| Crystal | Case | Method | Remark | Result |
|---|---|---|---|---|
| Ga-Zn-O in the amorphous phase (Ga:Zn at. ratio 1:2) | O atom (bonded to 1 Ga and 2 Zn; 2.71 Å from the defect) at an O vacancy holding one H (charge +1; as H on metal; the missing O was bonded to 1 Ga and 3 Zn; nearest metals Ga at 1.7 Å, Zn at 2.2 Å, Zn at 2.3 Å, Zn at 2.6 Å and Zn at 3.4 Å) | DFT-r2SCAN | such values missed their lab check; a learned potential made the glass | NQCC C_Q for ¹⁷O 4.21 MHz; EFG tensor asymmetry 0.32 |
| 4H-SiC | complex formed by arsenic incorporated on the silicon sublattice and titanium incorporated on the silicon sublattice (As_Si–Ti_Si), 4H polytype, charge 0, spin 1/2, on the hexagonal site of Si and the quasi-cubic site of Si, about Cs symmetry, nucleus: C with 3 Si at 1.83 to 1.84 Å and 1 Ti at 2.07 Å, 2.07 Å from the atom with the most spin | r2SCAN on HSE06 geometries | in a test radical the isotropic part was over 25% off the all-electron value | isotropic HFCC for ¹³C -5.81 MHz; ¹³C anisotropic hyperfine parameter b (A∥ = a + 2b) 1.31 MHz |
| gas-phase dissociative electron attachment e⁻ + LaEt2(NH2) → LaEt2⁻ (rearranged) + NH2 | - | B2GP-PLYP-D3(BJ)//ωB97X-D3(BJ) | not checked against measurements | thermochemical threshold at 0 K 3.46 eV |
| zircon-type HfSiO4 | nitrogen incorporated on the oxygen sublattice (N_O), total magnetization (μB): 2 for q = +3, 1 for q = +2, metastable minimum for q = +2 | HISS | one charge is never the lowest (negative U); the same atoms are lower as another defect; the spin is unsure; this method missed its lab check | (2+/3+) charge transition level above the VBM 2.22 eV; (2+/3+) charge transition level below the CBM 5.98 eV |
| a-InGaZnO4 (low density, 5.24 g/cc) | O atom (of a hydroxyl; neighbours In at 2.02 Å (which has 4 O), In at 2.12 Å (5 O); H at 0.996 Å; 1.0 Å from the defect) at interstitial H (charge +1; as a hydroxyl; nearest metals Zn at 2.4 Å, In at 2.5 Å, In at 2.7 Å, In at 2.7 Å and Zn at 3.6 Å), convolved with a 1 eV broadening function, energies calibrated on the observed peak of ZnO | LAK with a full core hole on r2SCAN geometries | such values missed their lab check; a learned potential made the glass | oxygen K-edge XAS onset (0.25 Mb cross-section threshold) 532.71 eV; O K-edge XAS centroid (528–548 eV) 539.62 eV; 1st peak energy in O K-XANES (of 2 peaks) 534.0 eV; O K-edge absorption peak energy (2nd of 2 peaks) 539.3 eV |
| reaction HI* → H* + I* on Mo(110) precovered with 1.1 PhMe per nm² | in-plane cell area 1.75 nm² | r2SCAN+rVV10//rev-vdW-DF2 | the same calculation in rev-vdW-DF2 missed its lab check on clean surfaces' barriers | activation energy (Ea) relative to the adsorbed reactant state 0.02 eV; activation barrier for the back reaction starting from separately adsorbed products 2.82 eV |
| hydroxylated wz-ZnO(0001) (5.6 μ-OH nm⁻²) | N atom (in C9H17N2Zr; bonded to 2 C and Zr, and to Zn of the surface; one of 2 alike) of the adsorbed product of the step O-H* + ZrCp(NMe2)3 → O-Zr(C5H5)(NMe2)2* + HNMe2, coverage 0.92 × 10¹⁴ cm⁻² | PBEsol ΔSCF on r2SCAN+rVV10 geometries | its lab check passed, but had no case like this; the slab has an unscreened polarization field; the slab's own field lowers the top's lines by roughly 0.2 eV against the substrate's; the product may have lower forms | binding energy Eb of the nitrogen 1s level with respect to the vacuum level of the surface without adsorbates (calibrated to one measured line) 401.16 eV |
| hexagonal BN | complex formed by aluminum incorporated on the boron sublattice and beryllium incorporated on the boron sublattice (Al_B–Be_B), at the measured lattice, charge 0, spin 1/2, about C1 symmetry, nucleus: Be with 3 N at 1.54 to 1.59 Å, part of the defect, 1.59 Å from the atom with the most spin | DFT-HSE06 | - | principal hyperfine value of Be-9, smallest in magnitude 1.68 MHz; ⁹Be hyperfine eigenvalue with the intermediate magnitude 6.42 MHz; principal hyperfine value of Be-9, largest in magnitude 7.12 MHz |